Computed values

Within ωB97M-V/C-PCM//B3LYP-D4, the aqueous cleavage of the Si-O bond of Si(OSiH3)(OH)2-OSiH3 (a cluster model of SiO2) by HF (2 further explicit waters, etchant at 1 mol/L, associative path) (remark: this method missed its lab check) is found to have a ΔG‡(25 °C, largest rise from reactants or any earlier minimum) of 76.9 kJ/mol and a base-10 logarithm of the per-bond Eyring rate in s⁻¹ at 25 °C and an etchant concentration of 1 mol L⁻¹ of -0.7.

Within ωB97M-V/C-PCM//B3LYP-D4, the aqueous cleavage of the Si-O bond of Si(OH)3-OH by H2O2 (keeping its O-O bond) (plus 3 explicit H2O, etchant conc. 1 M, proceeding associatively) (remark: this method missed its lab check; the change with temperature is unreliable) is found to have a base-10 logarithm of the per-bond Eyring rate in s⁻¹ at 80 °C and an etchant concentration of 1 mol L⁻¹ of -0.4.

the reaction Al(CH3CH(CH3)O)(CH3)2* → Al(CH3CH(CH3)O)(CH3)* + CH3* on Al-terminated γ-TiAl(110) was studied in harmonic transition-state theory on RPBE//rev-vdW-DF2, where its log10(k<sub>1</sub>/s⁻¹), forward step, T = 200 °C equals 12.7, its log10(k<sub>1</sub>/s⁻¹), forward step, T = 300 °C equals 12.7, its log10(k<sub>1</sub>/s⁻¹), forward step, T = 400 °C equals 12.7, its log10 of the reverse rate constant in s⁻¹ at 300 °C, per site at unit coverages equals 9.7 and its log10 of the reaction probability per gas-surface collision at 300 °C equals -0.9.

Within HSE06, a vacancy of Ga in beta-Ga2O3 (space group C2/m) (charge 0, spin 1/2, on the Ga site with 4 O at a mean 1.84 Å, about C1 symmetry, nucleus: Ga with 6 O at 1.92 to 2.20 Å, 2.2 Å from the atom with the most spin) (remark: this charge is never the stable one; the isotropic part lacks core polarization) is found to have a gallium-69 hyperfine parameter along the principal axis of weakest coupling of -16.7 MHz, a ⁶⁹Ga A-tensor eigenvalue of intermediate magnitude of -18.6 MHz and a largest-magnitude principal value of the ⁶⁹Ga hyperfine tensor of -18.6 MHz.

A surface N atom (bonded to H and Si, and to B of the adsorbate; donating an H bond to N; level with the adsorbate-free surface's top heavy atom) beside the adsorbed product of the step N-BCl2* + NH3 → N-BCl(NH2)* + HCl (earlier: BCl3 binds at N-H and loses Cl as HCl) on (0001) face of beta-Si<sub>3</sub>N<sub>4</sub> bearing 6.0 NH<sub>2</sub> and 6.0 NH species per square nanometre (adsorption density 0.67 nm⁻²) was studied in r2SCAN ΔSCF on r2SCAN+rVV10 geometries (remark: its lab check passed, but had no case like this; the product may have lower forms), where its E<sub>B</sub>(N 1s) (adsorbate-free surface E<sub>vac</sub> = 0, calibrated to one experimental line) equals 401.51 eV, its N 1s binding energy shift relative to the substrate peak equals 1.09 eV, its initial-state part of BE(N 1s) − BE(substrate N 1s) equals 0.50 eV and its final-state term of ΔE<sub>B</sub>(N 1s) relative to the substrate peak equals 0.59 eV.

Butanal adsorbed on methylated a-SiO<sub>2</sub> slab modeling SiOCH, bearing 2.8 Si-CH<sub>3</sub> groups and 1.4 OH groups per nm² (1.45 nm² surface unit cell) was studied in r2SCAN+rVV10 (remark: not checked against measurements; one patch of a glass that a learned potential made; the slab may have a lower form), where its adsorption energy of the intact molecule, negative when bound equals -0.84 eV.

Within HSE06 on r2SCAN geometries, an extra Al atom in amorphous Si4O5N2 (charge +1, Fermi level at mid-gap, mean over cells' lowest sites) (remark: not checked against measurements; a learned potential made the glass) is found to have a solution energy relative to an isolated Al atom of -3.42 eV.

One He atom in TiO<sub>2</sub> in non-crystalline form (guest at the saddle point in one glass model's migration bottleneck, inside a ring with 5 Ti and 5 O members, centred 1.63 Å from the nearest atom before gas insertion, tightest contact He to O 2.17 Å) was studied in r2SCAN+rVV10 (remark: a learned potential made the glass; bonds of the glass change), where its QTAIM charge of He equals -0.03 e, its largest single-atom displacement of the glass network equals 0.85 Å and its strain energy of the glass network equals 0.44 eV.

Within RPBE, a Pd substitutional (PdCo) in fcc Co is found to have a local magnetic moment on the solute atom of 0.3 μ_B and a defect-induced magnetic moment change ΔM of -1.5 μ_B.

Within HSE06 on r2SCAN geometries, an O atom (bonded to 3 In and 1 Ga; 3.24 Å from the defect) at an O vacancy holding two H (charge 0; as two H on metals; the missing O was bonded to 1 Ga and 3 Zn; nearest metals Zn at 1.7 Å, Zn at 1.9 Å, Zn at 1.9 Å, Ga at 2.4 Å and In at 3.5 Å) in amorphous multicomponent oxide with In, Ga and Zn cations in a mole ratio of 1:2:1 (remark: such values missed their lab check; a learned potential made the glass; includes a lasting rearrangement of the glass) is found to have a ¹⁷O NMR quadrupolar coupling parameter C_Q of -3.25 MHz.

Within r2SCAN, Cl on O's site in amorphous In-Ga-Zn oxide (In:Ga:Zn = 2:1:1) (at an O site originally bonded to Ga at 1.86 Å, Ga at 1.88 Å, Zn at 2.10 Å, In at 2.14 Å, Fermi level at the conduction band minimum, against ½Cl2 and ½O2) (remark: a learned potential made the glass; not checked against measurements; one site in one model) is found to have a formation energy of the defect in the +1 charge state of 2.54 eV.

Within optB88-vdW//r2SCAN+rVV10, the reaction Hf(NMe2)4 → C8H23HfN4* + H* (by C-H scission; Hf(NMe2)4 = tetrakis(dimethylamido)hafnium) at a full inhibitor layer of ethanol (bound by EtOH → C2H5O* + ½ H2; 4.2 per nm²), less one molecule per cell, on clean (111) surface of platinum (1.67 nm² surface unit cell) (remark: not checked against measurements; from a constrained structure, not a true saddle) is found to have a transition-state level, with the zero of energy at the separated reactants of -1.72 eV and a ΔE<sub>TS</sub>, inhibited minus uninhibited surface, each at its best site of 1.19 eV.